DFT results

MACE-MPA-0 (machine-learned potential) gives CoPd3Ge2Si2 (Pm) a bulk modulus of 138 GPa.
PBE0@PBE predicts that AsGa3N4 (P3m1) has a computed band gap of 1.35 eV.
DFT (PBEsol) gives Al3GaInP5 (Imm2) (under biaxial strain of -2.4% in the (010) plane) a hole mass (harmonic mean over directions) of 0.300 m_e, an energy relative to the unstrained cell of 12.88 meV/atom and a mean in-plane stress, positive in tension of -4.028 GPa.
WC predicts that O5SnW (Pmc2_1) has an electron effective mass of 1.20 m_e.
PET-MAD-S 1.6 (machine-learned potential) gives AlCdS7Y3 (P6_3) (under biaxial strain of +1.5% in the (0001) plane) an energy relative to the unstrained cell of 2.670 meV/atom and a mean in-plane stress, positive in tension of 1.302 GPa.
DFT (PBEsol) gives N2NaTa (R-3m) (+4.5% equibiaxial strain in (0001), other strain components zero) an energy relative to the unstrained cell of 68.31 meV/atom and a mean in-plane stress, positive in tension of 18.84 GPa.
DFT-LDA gives InP (P63mc) (on the lattice of InAs) (remark: doubtful) a shear modulus (Hill average) of 30.13 GPa, a Young's modulus (Hill average) of 71.92 GPa, an elastic constant C11 of 83.96 GPa, an elastic constant C12 of 23.14 GPa, an elastic constant C13 of 11.03 GPa and an elastic constant C33 of 93.49 GPa. Experiment gives unstrained InP (F-43m) a shear modulus of 33 GPa and a Young's modulus of 89 GPa.
rSCAN predicts that Pt (Fm-3m) has a density of states within about 0.2 eV of the Fermi level of 1.780 states/eV per atom, a mean Fermi velocity of 4.258 10⁵ m/s, a shear modulus (Hill average) of 51.61 GPa, a Young's modulus (Hill average) of 145.6 GPa, an elastic constant C11 of 329.2 GPa and an elastic constant C12 of 243.3 GPa. In the lab, it shows a shear modulus of 61 GPa (fcc), a Young's modulus of 168 GPa (293 K), a C11 of 347 GPa (cubic, single crystal, 298 K) and a C12 of 251 GPa (fcc).
DFT (PBEsol) predicts that MgAl (P2/m) (+1% uniaxial strain along [001]) has a density of states within about 0.2 eV of the Fermi level of 0.454 states/eV per atom and a uniaxial stress, positive in tension of 0.550 GPa.
r2SCAN+D3(BJ)-ATM gives MoTe4W (P-6m2) an elastic constant C33 of 40.07 GPa, an elastic constant C44 of 16.99 GPa and a Poisson's ratio (Hill average) of 0.191.
DFT (PBEsol) predicts that Ga2NP (P3m1) (+1.5% biaxial strain in the (0001) plane) has a lattice constant a of 3.566 Å, a lattice constant c of 17.21 Å, a density of 4.848 g/cm³, a mean distance to the nearest neighbour of 2.093 Å, a shortest distance from P to its first shell of neighbours of 2.258 Å and a longest distance from P to its first shell of neighbours of 2.364 Å.
PBEsol+U+D3(BJ)-ATM gives hafnium titanate (P2_1/m) a computed smallest direct gap of 3.221 eV.
DFT (PBEsol) predicts that TaRu (P4/mmm) (+2% biaxial strain in the (110) plane, other dimensions held) has a mean distance to the nearest neighbour of 2.748 Å, a shortest distance from Ru to its first shell of neighbours of 2.748 Å and a longest distance from Ru to its first shell of neighbours of 3.458 Å.
DFT (PBE) predicts that L11 PtCu (R-3m) (+1% uniaxial strain along [0001]) has a lattice constant a of 2.729 Å, a lattice constant c of 13.13 Å, a density of 15.21 g/cm³, a mean distance to the nearest neighbour of 2.697 Å, a shortest distance from Cu to its first shell of neighbours of 2.697 Å and a longest distance from Cu to its first shell of neighbours of 2.729 Å. In the lab, unstrained PtCu (L1_1 (rhombohedral, ordered), R-3m) shows a = 2.7, c = 12.9 Å. In the lab, unstrained PtCu (hongshiite, R-3m) shows a density of 15.75 g/cm³.
rSCAN gives MgLu2C2 (P-3m1) a volume of 15.0 Å³/atom.
DFT (PBE) predicts that CHfN4Zr4 (R3m) (under biaxial strain of +3% in the (0001) plane) has a strain normal to the (0001) plane of -2.061 %.